{"compound": "interstitial H near the interface of h-BN on monolayer WSe2", "system": "0.5 Å into the monolayer WSe2 from interface 2, bonded to 1 N at charge +1, bonded to 1 B at charge -1", "method": "HSE06+D3(BJ)", "remark": "one site in one model; a metastable level; includes a wider rearrangement of the stack; not converged with the cell's size; this method missed its lab check; includes rebonding", "vertical 0 → +1 transition level above the valence band maximum of monolayer WSe2 [eV]": 0.27, "structural relaxation energy after vertical charging, q = 0 to q = +1 [eV]": 1.32, "1D configuration coordinate offset ΔQ, charge states +1/0 [amu^½ Å]": 4.3}